Simulation summary

When TaMoCo5Pt (No. 123) is calculated with r2SCAN+rVV10, the DOS within ~0.2 eV of EF is 0.384 states/eV per atom, the spin polarization near the Fermi level is -36.34 % and the maximum site-projected spin moment is 0.641 μ_B. We ran LAK on Hf4AuAsO2 (P-6m2) and found that its DOS within ~0.2 eV of EF is 0.457 states/eV per atom. We ran r2SCAN meta-GGA on Ca3Ag4In2 (No. 12) (-1.2% uniaxial strain along [100]) and found that its DOS within ~0.2 eV of EF is 0.511 states/eV per atom, its E_strained − E_unstrained is 0.447 meV/atom and its σ (uniaxial, tension positive) is -0.492 GPa. When NiCu6Zn (No. 123) (+1.5% biaxial strain in the (001) plane) is calculated with BLYP, the DOS within ~0.2 eV of EF is 0.337 states/eV per atom. When Ba2AuAg3Ge4 (No. 115) is calculated with DFT (PBEsol), the DOS within ~0.2 eV of EF is 0.480 states/eV per atom. We ran r2SCAN meta-GGA on Nb2Ru (No. 140) and found that its DOS within ~0.2 eV of EF is 1.001 states/eV per atom. When ZrPdHg2 (No. 123) is calculated with TPSS, the DOS within ~0.2 eV of EF is 0.914 states/eV per atom. When Mo4CuPt2Ni (No. 38) is calculated with DFT (PBEsol), the DOS within ~0.2 eV of EF is 1.006 states/eV per atom. We ran DFT (PBEsol) on NdZnPO (No. 166) and found that its DOS within ~0.2 eV of EF is 2.431 states/eV per atom, its spin polarization near the Fermi level is 99.83 % and its maximum site-projected spin moment is 2.881 μ_B. We ran r2SCAN meta-GGA on IrCo3CuAl3 (No. 99) and found that its DOS within ~0.2 eV of EF is 0.537 states/eV per atom, its spin polarization near the Fermi level is -44.46 % and its maximum site-projected spin moment is 1.928 μ_B. When In4BP5 (No. 160) (on the lattice of Ga4BP5) is calculated with optB88-vdW, the DOS within ~0.2 eV of EF is 0.037 states/eV per atom. When AgFeRh4Al2 (No. 123) is calculated with r2SCAN+SOC, the DOS within ~0.2 eV of EF is 0.405 states/eV per atom, the maximum site-projected spin moment is 3.394 μ_B and the max. abs. orbital moment on a single atom is 0.051 μ_B.